HfO + H⁺ + 2e⁻ channel in the electron ionization of gas-phase Hf(O)H by ωB97M-V//ωB97X-D3(BJ) (remark: not checked against measurements) => thermochemical onset at 0 K 15.61 eV
splitting of chemisorbed SiClN(CH₃)₂ into adsorbed SiN(CH₃)₂ and a chlorine adatom on Si-terminated Mo₅Si₃(110) by rev-vdW-DF2 => d_TS(Si-Cl), breaking bond 2.89 Å, ν_imag of the transition state (magnitude, slab frozen) 60 cm-1, net adsorbate charge at the transition state from Bader analysis -0.50 e, zero-point energy correction to the forward activation energy -0.01 eV
fcc-Cu(111)/melt-quenched-Ti₃SiN₄/fcc-Cu(111) stack with a barrier of about 10 Å, lowest in energy of 3 small cells sampled, bottom-to-top listing, close-packed rows in parallel, both electrodes aligned by PBEsol + Landauer transport (remark: the same calculation in r2SCAN missed its lab check on sharp joins of pure metals; a learned potential made the glass) => area-normalized resistance 4.77 fΩ m², mean electron reflectance 84.2 %, Landauer conductance divided by cross-sectional area 0.1764 ×10¹⁵ S/m²
freestanding Ga₂O₃ membrane with (001) faces and 5 cation layers, taken from the β polymorph (C2/m), indexed with a = 12.2 Å, b = 3.0 Å, c = 5.8 Å, no adsorbates by r²SCAN+rVV10 (remark: not checked against measurements) => cation layer 1–2 spacing (numbering from the higher-E_vac side) 2.945 Å, cation layer 2–3 spacing (numbering from the higher-E_vac side) 2.677 Å, cation layer 3–4 spacing (numbering from the higher-E_vac side) 2.888 Å, cation layer 4–5 spacing (numbering from the higher-E_vac side) 2.996 Å
lutetium and tantalum co-doped HfO₂, antipolar orthorhombic phase (Pbca), at 6.25% and 6.25% of cation sites, respectively, σ = 0, single SQS configuration, Hf₂₈Lu₂Ta₂O₆₄ by LDA (remark: not checked against measurements) => min(a_pc, b_pc, c_pc) 4.952 Å, middle pseudocubic lattice parameter 5.006 Å, longest cell edge in the pseudocubic setting 5.178 Å
pair of neutral Zr and Nb atoms in vacuum, μ < 0 if Nb is δ−, lowest-energy electronic solution found by scalar-relativistic r²SCAN => electric dipole moment μ(r = 0.3 Å) -0.52 D, electric dipole moment μ(r = 0.35 Å) 0.53 D, electric dipole moment μ(r = 0.4 Å) 1.28 D, electric dipole moment μ(r = 0.45 Å) 0.20 D, electric dipole moment μ(r = 0.5 Å) 0.22 D, electric dipole moment μ(r = 0.6 Å) 0.10 D
aqueous Si-N scission with OH⁻ as the etching species (Si(OH)₃-NHBH₂ cluster for SiBN), extra explicit waters: 3, etchant: 1 M, mechanism: associative by ωB97M-V/SMD//B3LYP-D4 (remark: this method missed its lab check; ωB97M-V's Si-N barriers are far below those from measured etch rates) => gas-phase electronic term ΔE‡_gas of the Gibbs energy of activation at 25 °C 28.1 kJ/mol, contribution of implicit solvation to the free energy of activation at 25 °C 37.6 kJ/mol, ZPE contribution to ΔG‡ at 25 °C 0.0 kJ/mol, thermal enthalpy term in the activation free energy at 25 °C -2.6 kJ/mol, −TΔS‡ at 25 °C 5.7 kJ/mol
amorphous Si₄₂C₁₀O₆₄ cell representing H-free SiOC with 9 at.% C, one Ne atom, at the transition state in the bottleneck of one simulation cell, within a ring of 9 Si and 9 O, centered 2.44 Å from the nearest atom of the unperturbed glass, shortest contact Ne···O 2.49 Å by r²SCAN+rVV10 (remark: the glass is a bond-switching model) => harmonic wavenumber ν̃ of the highest-frequency guest mode in a rigid glass matrix 190 cm-1, harmonic wavenumber ν̃ of the 2nd highest guest mode in a rigid glass matrix 120 cm-1
magnesium at the Σ3 (112)[11̄0] symmetric tilt grain boundary in fcc rhodium, solute coverage of one atom per 0.71 nm² by r²SCAN (remark: this method missed its lab check) => minimum segregation energy over all sites, relative to a substitutional site in bulk Rh (negative if bound) -0.17 eV
the gas-phase reaction SiH2Me2 → SiHMe + CH4 by ωB97M(2)//PBE0-D3(BJ) (remark: the same calculation in ωB97M-V missed its lab check) => ΔH‡ (298 K), one step 316.1 kJ/mol
gas-phase dissociative ionization e⁻ + V(NEtMe) → V⁺ + NEtMe + 2 e⁻ by PBE0-D3(BJ)//ωB97X-D3(BJ) (remark: not checked against measurements) => thermochemical onset at 0 K 9.64 eV
a Si dangling bond (backed by three Si) near the interface of Si2N2O on Si(001), 1.0 Å into the Si from interface 2, total charge -1, reaction: Si-H + H in a bond of the channel → bare Si + H2 by HISS (remark: one path at one site in one model; the bonds that change differ from those named; the same calculation in HSE06 missed its lab check) => energy of the initial state relative to the neutral dangling bond alone, H2 in the gas and an electron at the conduction edge of Si -0.58 eV, energy of the transition state relative to the neutral dangling bond alone, H2 in the gas and an electron at the conduction edge of Si 1.62 eV
reaction NiCl* → Ni* + Cl* on Al/Ni-terminated NiAl(110) precovered with 7.5 AlCl per nm², in-plane cell area 0.94 nm² by RPBE//rev-vdW-DF2 (remark: the layer rearranges into a higher form than its reference, and a lower one may exist; the barrier may be far too high, as the top wasn't joined to the reactant; no saddle, as the path falls straight to the products) => forward barrier on the proposed reaction coordinate, measured from the adsorbed reactant 0.77 eV
the reaction HCl* → Cl* + H* on Al-terminated θ-CuAl2(001) precovered with 5.5 Cl per nm², 1.46 nm² cell by rev-vdW-DF2 (remark: this method missed its lab check on clean surfaces' barriers) => reverse reaction barrier with respect to separately adsorbed products 1.19 eV
O adatom on Mo(110) precovered with 9.1 O atoms per nm², in-plane cell area 1.75 nm² by rev-vdW-DF2 (remark: this method missed its lab check on clean surfaces; the clean surface's cell may differ in width) => E_ads − E_ads(clean surface), positive if weaker 0.51 eV
amorphous indium gallium zinc oxide with an atomic ratio of In:Ga:Zn = 2:1:2, hydroxyl's O at interstitial H (charge +1) by r²SCAN with a full core hole (remark: such values missed their lab check; a learned potential made the glass; some sites aren't minima in HSE06; some sites include a lasting rearrangement of the glass) => E_centroid (O K-edge XAS, 528–548 eV, 1 eV broadening, calibrated to expt. ZnO peak, avg. of 14 sites) 539.37 eV, normalized first moment of the O K-edge XAS over 528–548 eV (1 eV broadening, energy axis aligned to the experimental ZnO peak, lowest of 14 sites) 539.00 eV, spectral centre of mass of the O K-edge absorption (528 to 548 eV, 1 eV smearing, calibrated using the measured peak of ZnO, maximum among 14 sites) 539.88 eV, 1σ spread of the O K-edge absorption centroid over 14 sites 0.29 eV, O K-edge XAS centroid (528–548 eV, 1 eV broadening, calibrated to the measured ZnO peak), averaged over the 3 sites bonded to 2 In and 1 Zn 539.43 eV, O K-edge XAS centroid (528–548 eV, 1 eV broadening, calibrated to the measured ZnO peak), averaged over the 3 sites bonded to 1 In and 1 Zn 539.42 eV